Computed values

When Hf2Ti2CrN4 (No. 8) is calculated with HSE03 (remark: doubtful: it includes the strain energy of another functional's geometry), the mixing energy relative to Ti4CrN4 and Hf4CrN4 in the I4/m structure is 30.38 meV atom⁻¹.